Crystal; System; Method; Remark; Isotropic ¹⁷O hyperfine constant a_iso [MHz]; Smallest-magnitude ¹⁷O A-tensor principal component [MHz]; Oxygen-17 principal hyperfine parameter A of intermediate magnitude [MHz]; ¹⁷O hyperfine tensor eigenvalue of greatest magnitude [MHz]
low-density amorphous structure of InGaZnO4 at 5.53 grams per cubic centimetre; "O atom (neighbours Zn at 1.98 Å (which has 4 O), Zn at 2.04 Å (3 O), In at 2.13 Å (4 O), In at 2.28 Å (5 O); 3.39 Å from the defect) at an O vacancy (charge +1; the missing O was bonded to 1 Ga and 2 Zn; nearest metals Ga at 1.6 Å, Zn at 1.9 Å, Ga at 3.0 Å, Zn at 3.2 Å and Ga at 3.7 Å)"; LAK on r²SCAN geometries; "not checked against measurements; a learned potential made the glass; this form is never the stable one in HSE06"; -52.6; -43.0; -43.1; -71.8